| Formula | Case | Functional | Remark | Result |
|---|---|---|---|---|
| a-Ta<sub>2</sub>O<sub>5</sub> with a surface OH coverage of 4.7 per nm² | H2O adsorbed on a full inhibitor layer of butylphosphonic acid (bound by BuPO3H2 + OH* → PC4H10O3* + H2O; 4.7 per nm²), 1.27 nm² supercell, gas pressure 10 Pa | transition-state theory on rev-vdW-DF2//r2SCAN+rVV10 | r2SCAN+rVV10 missed its lab check on layers' densities and losses; one patch of a glass that a learned potential made; the reference surface relaxed to a lower form; the slab has a lower form | log10 of the equilibrium site occupancy (fraction of sites) by the intact molecule at 250 °C, neglecting reactions -6.8 |
| NH<sub>2</sub>/NH-terminated amorphous Si<sub>3</sub>N<sub>4</sub> (4.3 NH<sub>2</sub>/nm², 4.3 NH/nm²) | pentakis(dimethylamido)tantalum adsorbed, 1.16 nm² supercell, gas pressure 10 Pa | transition-state theory on rev-vdW-DF2//r2SCAN+rVV10 | not checked against measurements; one patch of a glass that a learned potential made; the slab has a lower form | log10 of the equilibrium site occupancy (fraction of sites) by the intact molecule at 250 °C, neglecting reactions -7.6 |
| a-SiO<sub>2</sub> with a surface OH coverage of 4.1 per nm² | (cyclopentadienyl)trimethoxohafnium adsorbed on a full inhibitor layer of bis(dimethylamino)dimethylsilane (bound by SiMe2(NMe2)2 + H* → SiC4H12N* + C2H7N; 2.1 per nm²), less one molecule per cell,, 1.45 nm² supercell, gas pressure 10 Pa | transition-state theory on r2SCAN+rVV10 | not checked against measurements; one patch of a glass that a learned potential made; the reference layer relaxed to a lower form; the slab has a lower form; with estimated vibrations | log10 of the equilibrium site occupancy (fraction of sites) by the intact molecule at 250 °C, neglecting reactions -6.8 |
| Ru (0001), bare | AlCl3 adsorbed on a full inhibitor layer of butanethiol (bound by BuSH → C4H9S* + ½ H2; 5.7 per nm²), 1.57 nm² supercell, gas pressure 10 Pa | transition-state theory on r2SCAN+rVV10 | not checked against measurements; with estimated vibrations | log10 of the equilibrium site occupancy (fraction of sites) by the intact molecule at 250 °C, neglecting reactions -8.4 |
| Cu (111), bare | pentakis(dimethylamido)tantalum adsorbed on a full inhibitor layer of butanethiol (bound by BuSH → C4H9S* + ½ H2; 6.1 per nm²), 1.48 nm² supercell, gas pressure 10 Pa | transition-state theory on optB88-vdW//r2SCAN+rVV10 | not checked against measurements; with estimated vibrations | log10 of the equilibrium site occupancy (fraction of sites) by the intact molecule at 250 °C, neglecting reactions -9.6 |
| bare Mo(110) | Mo(C6H6)2 adsorbed on a full inhibitor layer of acetic acid (bound by AcOH → C2H3O* + O* + ½ H2; 3.9 per nm²), less one molecule per cell,, 1.54 nm² cell, gas at 10 Pa | transition-state theory on r2SCAN+rVV10 | not checked against measurements; a structure isn't fully relaxed; with estimated vibrations | log10 of the equilibrium site occupancy (fraction of sites) by the intact molecule at 250 °C, neglecting reactions -2.4 |
| clean TiN (100) facet | 1-octanethiol adsorbed, 1.78 nm² supercell, gas pressure 10 Pa | transition-state theory on optB88-vdW//r2SCAN+rVV10 | not checked against measurements | log10 of the equilibrium site occupancy (fraction of sites) by the intact molecule at 250 °C, neglecting reactions -0.9 |
| a-Al<sub>2</sub>O<sub>3</sub> with a surface OH coverage of 7.2 per nm² | MoO2Cl2 adsorbed on a full inhibitor layer of trichloro(propyl)silane (bound by Si(nPr)Cl3 + H* → SiC3H7Cl2* + HCl; 2.7 per nm²), less one molecule per cell,, 1.11 nm² supercell, gas pressure 10 Pa | transition-state theory on HSE06-D3(BJ)//r2SCAN+rVV10 | not checked against measurements; one patch of a glass that a learned potential made; the slab has a lower form; with estimated vibrations | log10 of the equilibrium site occupancy (fraction of sites) by the intact molecule at 400 °C, neglecting reactions -4.6 |
| W (110), bare | tricarbonyl(trimethylenemethane)ruthenium adsorbed on a full inhibitor layer of aniline (bound by aniline → C6H6N* + ½ H2; 2.0 per nm²), 1.48 nm² supercell, gas pressure 10 Pa | transition-state theory on optB88-vdW//r2SCAN+rVV10 | not checked against measurements; the adsorbed molecule has taken so much charge that it has all but reacted; with estimated vibrations | log10 of the equilibrium site occupancy (fraction of sites) by the intact molecule at 250 °C, neglecting reactions 0.0 |
| hydroxylated m-ZrO<sub>2</sub>(-111) surface (4.5 bridging OH/nm²) | aniline adsorbed, 1.33 nm² supercell, gas pressure 10 Pa | transition-state theory on ωB97M-V//r2SCAN+rVV10 | not checked against measurements; includes a rearrangement of the surface | log10 of the equilibrium site occupancy (fraction of sites) by the intact molecule at 250 °C, neglecting reactions 0.0 |
| a-HfO<sub>2</sub> with a surface OH coverage of 6.7 per nm² | diethyl disulfide adsorbed, 1.19 nm² supercell, gas pressure 10 Pa | transition-state theory on ωB97M-V//r2SCAN+rVV10 | not checked against measurements; one patch of a glass that a learned potential made | log10 of the equilibrium site occupancy (fraction of sites) by the intact molecule at 250 °C, neglecting reactions -1.2 |
| clean NiAl (110) facet | H2 adsorbed, 0.92 nm² supercell, gas pressure 10 Pa | transition-state theory on r2SCAN+rVV10 | not checked against measurements | log10 of the equilibrium site occupancy (fraction of sites) by the intact molecule at 250 °C, neglecting reactions -9.2 |
| amorphous InGaZnO4 with 6.9 OH per nm² | HfCl4 adsorbed on a full inhibitor layer of butanethiol (bound by BuSH + OH* → C4H9S* + H2O; 5.2 per nm²), 1.16 nm² cell, gas at 10 Pa | transition-state theory on r2SCAN+rVV10 | not checked against measurements; one patch of a glass that a learned potential made; the slab has a lower form; with estimated vibrations | log10 of the equilibrium site occupancy (fraction of sites) by the intact molecule at 250 °C, neglecting reactions -9.9 |
| amorphous Si<sub>2</sub>N<sub>2</sub>O (1.7 NH<sub>2</sub>/nm², 3.4 OH/nm², 3.4 NH/nm²) | Ge2H6 adsorbed, 1.18 nm² supercell, gas pressure 10 Pa | transition-state theory on ωB97M-V//r2SCAN+rVV10 | not checked against measurements; one patch of a glass that a learned potential made; the slab has a lower form | log10 of the equilibrium site occupancy (fraction of sites) by the intact molecule at 250 °C, neglecting reactions -7.4 |
| AlN(0001), with NH2 on three in four of the top Al atoms and NH3 on the rest | MoO2Cl2 adsorbed, 1.00 nm² cell, gas at 10 Pa | transition-state theory on r2SCAN+rVV10 | not checked against measurements; includes a surface proton's move; the polar slab has an unscreened field | log10 of the equilibrium site occupancy (fraction of sites) by the intact molecule at 250 °C, neglecting reactions -7.5 |
| (2×1)-reconstructed Si(100) with each dimer capped by one OH and one H (OH groups all on the same side of the row) | Mo(CO)6 adsorbed, 1.18 nm² supercell, gas pressure 10 Pa | transition-state theory on rev-vdW-DF2//r2SCAN+rVV10 | not checked against measurements | log10 of the equilibrium site occupancy (fraction of sites) by the intact molecule at 250 °C, neglecting reactions -10.0 |